Computed values

Crystal; Symmetry; Case; Theory; Remark; Result
Si2H6 adsorbed on Si-terminated Mo3Si(110) precovered with 3.7 PF3 per nm²; -; 1.35 nm² cell; rev-vdW-DF2; the layer rearranges into a higher form than its reference, and a lower one may exist; "shortest bond from adsorbate Si to surface Mo 2.63 Å; shortest bond from adsorbate Si to surface Si 2.73 Å; shortest bond from adsorbate H to surface Mo 1.81 Å; longest Si-H bond length within the adsorbate 1.72 Å; Si-Si bond length within the adsorbate 2.37 Å"
monoclinic HfO₂ (-111) surface, originally unterminated, in which S replaces O at 0.8 per square nanometre; -; recoil ejection of S from the surface, S recoil perpendicular to and away from the surface, outermost site, 3 S–Hf surface bonds, cell area 1.31 nm², 0 K; DFT (r2SCAN); not checked against measurements; frozen-atom removal energy (to take neutral S far away with every atom frozen) 7.88 eV
amorphous In-Zn oxide (In:Zn = 1:2); -; Zn atom (bonded to 4 O at 1.96 to 2.03 Å), defect-free, quenched sample 5; DFT (r2SCAN); "such values missed their lab check; a learned potential made the glass"; "quadrupole coupling C_Q of ⁶⁷Zn 21.0 MHz; field-gradient asymmetry η 0.24"
antipolar Pbca-ZrO₂ with 12.5% of the host cations replaced by aluminum and 3.12% of the oxygen sites left vacant to compensate; -; polar-phase (001) in-plane lattice, ε∥ = -2%, this phase in its lowest-energy epitaxial orientation, single quasirandom Zr₂₈Al₄O₆₂ supercell; HSE06 on r2SCAN+rVV10 geometries; "not checked against measurements; the polar phase is strongly distorted"; "highest filled level relative to the polar Pca21 film's (aligned at the anions) -0.06 eV; lowest empty level relative to the polar Pca21 film's (aligned at the anions) -0.22 eV"
wurtzite Al0.67Sc0.33N with Ca on 4.17% of the cation sites and Hf on 4.17% of the cation sites; -; stress-free, one quasi-random Al28Sc16Hf2Ca2N48 cell; DFT-PBEsol; -; longitudinal sound speed along c at open circuit 7.75 km/s
cubic magnesium monoxide (MgO); Fm-3m, no. 225; Fe dopant on a Mg site (FeMg), charge +2, spin 2, about D4h symmetry, nucleus: Mg with 6 O at 2.05 to 2.16 Å, 3.01 Å from the atom with the most spin, mean of 8 alike; DD-PBE0 on HSE06 geometries; -; "quadrupole coupling eQVzz/h of ²⁵Mg 2.42 MHz; net spin on the atom (in its Voronoi cell) 0.000 electrons"
α-quartz silicon(IV) oxide; P3₂21, no. 154; S dopant on an O site next to an Al dopant on a Si site (SO–AlSi), lowest-energy configuration for each charge state; hybrid DFT (HSE06); not checked against measurements; "lowest principal value of the elastic dipole (positive if it expands the crystal) (charge +1, Fermi level at the valence band top) -11.9 eV; middle principal value of the elastic dipole (positive if it expands the crystal) (charge +1, Fermi level at the valence band top) 0.8 eV; highest principal value of the elastic dipole (positive if it expands the crystal) (charge +1, Fermi level at the valence band top) 10.2 eV"
non-crystalline In₂O₃; -; O atom (bonded to 4 In at 2.09 to 2.27 Å) (the higher in coupling of 2 such), no defects, quench #7; HSE06 on r2SCAN geometries; "such values missed their lab check; a learned potential made the glass"; quadrupole coupling C_Q of ¹⁷O 4.55 MHz
the gas-phase addition MoO2(acac)2 + BH3 → MoH(O)(BH2O)(acac)2; -; acac: acetylacetonate; r2SCAN-D4//ωB97X-D3(BJ); not checked against measurements; transition-state enthalpy at 298 K (relative to the separated reactants, singlet path, step 1 of 2) -56.9 kJ/mol
bare (0001) face of Ru; -; one impact of a neutral 50 eV Ar atom, normal incidence, aimed at a point 0.1 Å from the middle of the widest gap between the top atoms, trajectory passing 1.46 Å and 1.58 Å from two topmost Ru atoms, slab at 0 K, at peak force on the projectile; r2SCAN molecular dynamics; one trajectory, not a mean; "force on the projectile 52.5 eV/Å; distance from the projectile to the nearest Ru atom 1.52 Å; depth of the projectile (below the host's highest atom, negative above it) 0.68 Å; kinetic energy of the projectile 2.08 eV"
the gas-phase ligand exchange Ni(CH2CHCH2)2 + SiCl(CH3)3 → Ni(CH2CHCH2)Cl + Si(CH2CHCH2)(CH3)3; -; -; ωB97X-D3(BJ); -; "Ni-Cl distance (new bond in the first product) 2.08 Å; Ni-Cl Mayer bond order (new bond in the first product) 0.92; Hirshfeld charge on the Ni in the first product 0.16 e; Si-C distance (new bond in the second product) 1.89 Å; Si-C Mayer bond order (new bond in the second product) 1.03; Hirshfeld charge on the Si in the second product 0.39 e"
diamond cubic Si; Fd-3m; Ge on Si's site next to interstitial Cl, net spin 0 μB at charge +1 and 1 μB at charge 0; DD-r2SCAN; "the pair isn't bound at some charges; from an extrapolated curve; such values missed their lab check"; "relaxation energy (charge 0, from the geometry of charge +1) 0.06 eV; Huang Rhys factor (charge 0, from the geometry of charge +1) 4.7"
hexagonal La2O3; P-3m1; Ni on La's site, net spin 6 μB at charge +3 and 5 μB at charge +2; DFT (r2SCAN); "the same atoms are lower as another defect; the spin is unsure; one charge would lose its carrier to a band; the host also self-traps holes; from an extrapolated curve; such barriers missed their lab check, and real ones can be far lower"; "classical capture barrier from the configuration-coordinate curves (hole capture at charge +2) 0.21 eV; Marcus capture barrier (hole capture at charge +2) 0.21 eV"
C; Fd-3m; Hf on C's site, charge -1, spin 1/2, about D2d symmetry, nucleus: C with 3 C at 1.49 Å and 1 Hf at 1.92 Å, 1.92 Å from the atom with the most spin, mean of 4 alike; DD-PBE0 on HSE06 geometries; -; "isotropic ¹³C hyperfine coupling a -8.90 MHz; axial ¹³C hyperfine coupling b (A∥ = a + 2b) -0.45 MHz; net spin on the atom (in its Voronoi cell) 0.026 electrons"
β-Si₃N₄(0001) with 6.0 OH/nm² and 6.0 NH/nm²; -; "band of the antisymmetric Si-C stretch of CH3 bonded to Si (mixed with the rock of CH3 bonded to Si; one mode per cell) at the reacting site after the step O-H* + SiMe3(NMe2) → O-SiMe3* + HNMe2, computational cell 1.5 nm² in area"; DFT-PBEsol; "not checked against measurements; the product may have lower forms"; infrared intensity (per cell, field normal to the surface) 0.1 km/mol
wurtzite gallium mononitride; P6₃mc, no. 186; Be in an interstitial position next to a Li dopant on a Ga site (Beᵢ–Li_Ga), charge +1, spin 1/2, about Cs symmetry, nucleus: Li with 4 N at 1.91 to 1.98 Å, 1 Be at 1.93 Å and 3 Ga at 2.28 to 2.40 Å, part of the defect, 1.93 Å from the atom with the most spin; r2SCAN on HSE06 geometries; -; "isotropic ⁷Li hyperfine coupling a 14.3 MHz; axial ⁷Li hyperfine coupling b (A∥ = a + 2b) 3.76 MHz; quadrupole coupling eQVzz/h of ⁷Li -0.12 MHz; net spin on the atom (in its Voronoi cell) 0.027 electrons"
formation of Ta(CH₃O)₄(HCHO) and H₂ from Ta(CH₃O)₅ and a free H atom via gas-phase abstraction; -; -; ωB97X-D3(BJ); -; "reaction entropy at 298 K and 1 bar 23.6 J/(mol K); zero-point contribution to the reaction enthalpy -11.7 kJ/mol"
polar o-Hf₀.₅Zr₀.₅O₂ co-doped on the cation sublattice with Zn (6.25%) and W (6.25%); -; cell relaxed to zero stress, single Hf₁₄Zr₁₄Zn₂W₂O₆₄ SQS, lowest-energy polarization inversion path found with no imposed uniformity, 32 f.u.; HSE06 on r2SCAN+rVV10 geometries; -; calculated band gap (at the transition state) 4.3 eV
low-density amorphous InGaZnO₄ (5.24 g/cm³); -; "In atom (neighbours O at 2.11, 2.11, 2.12, 2.24 and 2.39 Å; nearest metal Ga at 2.87 Å; 4.89 Å from the defect) at an O vacancy holding one H (charge 0; as H on metal; the missing O was bonded to 1 In, 1 Ga and 1 Zn; nearest metals In at 1.5 Å, Ga at 1.8 Å, Zn at 2.2 Å, Zn at 3.4 Å and Zn at 3.5 Å)"; HSE06 on r2SCAN geometries; "a learned potential made the glass; this form is never the stable one in HSE06"; "net s spin on the atom (in its PAW sphere) 0.007 electrons; net p spin on the atom (in its PAW sphere) 0.003 electrons; net d spin on the atom (in its PAW sphere) 0.000 electrons"
oxygen vacancy (V_O) close to the interface between amorphous HfO₂ and amorphous In₂O₃; -; at a depth of 2.0 Å in amorphous HfO₂ from interface 1; TASK; "one site in one model; one charge is only metastable; includes a wider rearrangement of the stack; a lower structure may be missing; the same calculation in HSE06 missed its lab check"; transition level above valence band of amorphous In2O3 (+2/0) 2.88 eV
ZrSiO4; I41/amd; interstitial Mg; hybrid DFT (HSE06); "the carriers may be the host's own; a lower state may be missing; a charge may not be stable; this method missed its lab check on levels"; "zero phonon line (hole capture at charge +1) 5.25 eV; relaxation energy (hole capture at charge +1) 0.99 eV; mean phonon energy (hole capture at charge +1) 88 meV; lower bound on the Huang Rhys factor (hole capture at charge +1) 11.2; classical barrier to nonradiative capture (hole capture at charge +1) 4.57 eV; emission peak if radiative (hole capture at charge +1) 4.26 eV"
SnO2; P42/mnm; rutile-type structure, in shear on (110) along [001], other stresses relaxed; DFT (r2SCAN); -; "true shear stress (at 21% shear strain) 18.3 GPa; true shear stress (at 24.5% shear strain) 19.9 GPa; true shear stress (at 28% shear strain) 20.6 GPa; true shear stress (at 31.5% shear strain) 20.0 GPa"
cleavage by aqueous HF of the Ti–N bond in a TiF₃-NHTi(OH)₃ cluster modeling the oxidized surface of titanium nitride; -; microsolvated by 3 extra waters, 1 mol/L etchant, metal binds the entering ligand first; ωB97M-V/SMD//B3LYP-D4; "this method missed its lab check; the metal has fewer neighbors than in many solids, so may react far more easily than its film; the metal may hold too few waters; ωB97M-V's barriers on metals are below measured ones; forms with a further bridge, which can be much lower, were left out"; "gas-phase electronic part of the Gibbs energy barrier at 25 °C 49.0 kJ/mol; continuum solvation part of the Gibbs energy barrier at 25 °C -2.9 kJ/mol; zero-point part of the Gibbs energy barrier at 25 °C -9.0 kJ/mol; thermal enthalpy part of the Gibbs energy barrier at 25 °C 1.8 kJ/mol; entropic (-TΔS) part of the Gibbs energy barrier at 25 °C -4.2 kJ/mol"
α-aluminum(III) oxide; -; Mg dopant on an Al site next to a Ga dopant on an Al site (MgAl–GaAl), charge +1, spin 1, about C1 symmetry, nucleus: O with 3 Al at 1.86 to 2.04 Å, 6.17 Å from the atom with the most spin; DD-PBE0 on HSE06 geometries; -; "isotropic ¹⁷O hyperfine coupling a -25.7 MHz; axial ¹⁷O hyperfine coupling b (A∥ = a + 2b) -56.4 MHz; quadrupole coupling eQVzz/h of ¹⁷O -12.6 MHz; net spin on the atom (in its Voronoi cell) 0.715 electrons"
4H-carborundum; P6₃mc, no. 186; Ge dopant on a Si site next to an Al dopant on a Si site (GeSi–AlSi), both defect sites at hexagonal (h) Si positions, net magnetization 1 μB in charge state 0 and 0 μB in charge state -1; HISS; "the pair isn't bound at some charges; this method missed its lab check"; "transition level above valence band (0/-1) 0.29 eV; transition level below conduction band (0/-1) 3.39 eV"
aqueous protolytic equilibrium [Pb(C₆H₅N₃)(H₂O)₄]²⁺ ⇄ [Pb(C₆H₄N₃)(H₂O)₄]⁺ + H⁺; -; ligand, in any protonation state: benzotriazole; ωB97M-V/SMD//B3LYP-D4 with 12 explicit outer waters; "this method missed its lab check; the method's mean absolute error on like measurements is 1.6 log units; a structure keeps a stray imaginary mode"; "pKa at 25 °C 6.2; standard Gibbs energy of reaction at 25 °C 35.1 kJ/mol"
a 5-atom Ru cluster on bare monoclinic WO3(001); -; lowest form found, unreacted with the surface; rev-vdW-DF2; the same calculation in r2SCAN+rVV10 missed its lab check; "binding energy per atom against isolated adatoms (positive if bound) 1.41 eV; energy to detach one atom as an isolated adatom 1.90 eV; energy per atom relative to the bulk metal 2.15 eV; binding energy per atom against free atoms (positive if bound) 5.01 eV; energy to split into adsorbed clusters of 3 and 2 atoms 3.28 eV"
one B atom on free-standing monolayer h-BN with a four-atom hole (one B and its three neighbours); -; -; rev-vdW-DF2 on r2SCAN+rVV10 geometries; barely checked against measurements; "binding energy (at its deepest site, against the free atom, positive if bound) 3.72 eV; energy relative to an adatom on the pristine sheet (at its deepest site) -3.06 eV"
splitting of chemisorbed Ni(CH₂CHCH₂) into adsorbed Ni(CH₂CHCH) and a hydrogen adatom on Al-terminated NiAl(100); -; -; rev-vdW-DF2; this method puts whole depositions too far uphill; reaction energy (each species adsorbed separately) -0.04 eV
single Mg adatom at a square-microfacet (A-type) step on the Pd(111) surface; -; -; transition-state theory on PBEsol; the same calculation in r2SCAN+rVV10 missed its lab check on barriers; "rate per path of hopping along the step's foot (25 °C) 2.1e+07 s⁻¹; rate per path of hopping along the step's foot (100 °C) 2.6e+08 s⁻¹; rate per path of hopping along the step's foot (250 °C) 4.4e+09 s⁻¹; rate per path of hopping along the step's foot (400 °C) 2.1e+10 s⁻¹"
magnesium and silicon co-doped AlN, hexagonal BN-like polymorph with planarity enforced, 16.7% and 16.7% of cation sites respectively; -; +2% biaxial strain relative to the wurtzite phase's (0001) plane, one Al₃₂Mg₈Si₈N₄₈ SQS cell; r2SCAN+rVV10; not checked against measurements; energy relative to the wurtzite film 299.2 meV per formula unit
ZB gallium monoarsenide; -; Zn dopant on a Ga site next to a Si dopant on an As site (ZnGa–SiAs), charge -1, spin 1/2, about C3v symmetry, nucleus: As with 4 Ga at 2.45 to 2.48 Å, 3.95 Å from the atom with the most spin, mean of 3 alike; PBEsol on HSE06 geometries; rough, as it's sensitive to the k-mesh; quadrupole coupling eQVzz/h of ⁷⁵As -6.95 MHz